DFT results

compound; symmetry; case; theory; remark; net magnetic moment [μB/atom]; experimental value
tetragonal PtNi; I41/amd; (001) face, 9.5 Å film; HSE06; -; 0.70; -
monoclinic CoIr2; C2/m; (100) face, 18.6 Å film; BLYP; -; 0.62; -
orthorhombic MnTeMoO6; P21212; -; r²SCAN; not the ground state; 0.56; -
trigonal NiPdCo4; P3m1; -; HSE06; -; 1.52; -
Co2Ag3Cu; P3m1; (11-20) surface, 8.1 Å film; HSE12s; doubtful: the cells may be in different spin or electronic states, so their differences needn't come from the stated change; 0.74; -
monoclinic VMo2Se5Te; Cm; two-dimensional crystal, 2 layers; HSE12s; -; 0.11; -
RhPd3; I4/mmm; (100) surface, 5.8 Å film; LDA; -; 0.04; -
UPdIn; P-62m; -; OFR2; -; 0.80; saturation moment per atom 0.1 μB (ZrNiAl type, single crystal, square-up +-++- structure below 8.5 K, neutron diffraction)
tetragonal CrRaS2; P4/nmm; -; r²SCAN; -; 1.00; -
monoclinic Co3Fe5B8; Cm; -; OFR2; -; 0.35; -
trigonal Al2CeGe2; P-3m1; (11-20) face, 6.4 Å film; PBEsol; -; 0.19; -
MnCo2NiPt4; Fmm2; -; MGGAC; -; 1.30; -
VPtS4; C2/m; sheet, 2 layers; v2-sregTM; -; 0.17; -
rhombohedral TlTbSe2; R-3m; (11-20) face, 4.1 Å film; HSE06; -; 1.50; -
RuCo6; R-3; (10-11) surface, 4.1 Å film; PBEsol; -; 1.53; -
orthorhombic NiTlO3; Pnma; (100) face, 5.3 Å film; r²SCAN; -; 0.20; -